Simulation summary

compound & space group & system & method & remark & result \\
\hline
zincblende GaAs & F-43m & Au dopant on a Ga site (Au_Ga), charge +1, spin 3/2, about C3v symmetry, nucleus: As with 4 Ga at 2.45 to 2.46 Å, 6.21 Å from the atom with the most spin, mean of 3 alike & DD-PBE0 on HSE06 geometries & the ground state is unsure; rough, as it's sensitive to the k-mesh & C_Q(⁷⁵As) 17.2 MHz \\
diamond cubic Si & Fd-3m & As on Si's site next to Se on Si's site, charge 0, spin 1/2, about C3v symmetry, nucleus: As with 3 Si at 2.38 Å, part of the defect, 4.05 Å from the atom with the most spin & DD-PBE0 on HSE06 geometries & probably depends on the cell's size & C_Q(⁷⁵As) -90.9 MHz; spin density integrated over the atom's Voronoi cell 0.007 electrons \\
wurtzite GaN & - & As-Mg pair (As_N–Mg_Ga), charge 0, spin 1/2, about C3v symmetry, nucleus: As with 3 Ga at 2.28 to 2.29 Å and 1 Mg at 2.52 Å, part of the defect and with the most spin & r2SCAN on HSE06 geometries & - & C_Q(⁷⁵As) 193 MHz; spin density integrated over the atom's Voronoi cell 0.478 electrons \\
C & Fd-3m & As on C's site next to Mg on C's site, charge 0, spin 1/2, about C3v symmetry, nucleus: As with 3 C at 1.83 to 1.84 Å and 1 Mg at 2.19 Å, part of the defect and with the most spin & PBEsol on HSE06 geometries & - & C_Q(⁷⁵As) -85.7 MHz; spin density integrated over the atom's Voronoi cell 0.227 electrons \\
4H-SiC & - & As-Cl pair (As_Si–Cl_C), 4H polytype, charge +1, spin 1/2, on the hexagonal site of C and the hexagonal site of Si, about Cs symmetry, nucleus: As with 3 C at 1.91 Å and 3 Si at 2.51 Å, part of the defect, 4.23 Å from the atom with the most spin & DD-PBE0 on HSE06 geometries & - & C_Q(⁷⁵As) -203 MHz; spin density integrated over the atom's Voronoi cell 0.001 electrons \\